Er3Al5O12 (space group Ia-3d) | an estimate of Ce³⁺'s light (r2SCAN+U ΔSCF and a learned potential's force constants, scaled to measurement) | estimated energy of Ce³⁺'s 5d-4f emission 2.45 eV